Simulation summary

Sc4IrTe (space group Pnma) / r²SCAN / mean Bader atomic volume of scandium: 13.6 Å³ / mean Bader atomic volume of iridium: 38.2 Å³ / mean Bader atomic volume of tellurium: 38.0 Å³
Hf2Ta2C3 (space group C2/m) / r²SCAN / plasma frequency: 3.57 eV / Fermi velocity v_F (rms): 4.80 ×10⁵ m/s / electrical resistivity times electron MFP: 20.3 ×10⁻¹⁶ Ω m² / minimum plasma energy ħω_p: 2.76 eV / ħω_p (max): 4.11 eV / resistivity–mean free path product along the best axis: 14.9 ×10⁻¹⁶ Ω m²